Simulation summary

r²SCAN predicts that Ca2NiWO6 [I4/m] (on the lattice of Sr2NiWO6) has a mean nearest-neighbour distance of 2.056 Å and an average Ca-site bond length (12 nearest neighbors) of 2.805 Å.
r²SCAN gives TlTi5S8 [C2/m] (ε_biax = +2.4% in the (001) plane, all other strains zero) a mean nearest-neighbour distance of 2.513 Å, a shortest S–neighbor distance in the first coordination shell of 2.406 Å and a d_max from S to its first coordination shell of 2.563 Å.